Simulation summary

compound	functional	remark	formation energy (against AlCp(g)) [eV]	E_f [reference phases: Al(s), CH4(g), H2(g)] [eV]
AlCp adsorbed on Al/Cu-terminated θ-CuAl2(101)	r2SCAN+rVV10//rev-vdW-DF2	the same calculation in rev-vdW-DF2 missed its lab check	-2.00	5.75